At the r2SCAN+rVV10 level, Nb3S4 in P63/m, No. 176 shows an average voltage vs. Li down to 0.05 V of 1.12 V, a Li storage capacity down to 0.05 V of 527 mAh/g and a volume expansion on discharge to 0.05 V vs. Li metal of 75 %. According to r2SCAN, ZrScMnS4 in Imma, No. 74 has an average voltage vs. Li down to 0.05 V of 0.74 V, a Li storage capacity down to 0.05 V of 671 mAh/g and a volume expansion on discharge to 0.05 V vs. Li metal of 65 %. At the r2SCAN+rVV10 level, Li6AlCl9 in P-31m (metal: Li, role: anode) shows an average voltage vs. Li down to 0.05 V of 1.27 V, a Li storage capacity down to 0.05 V of 311 mAh/g and a volume expansion on discharge to 0.05 V vs. Li metal of 17 %.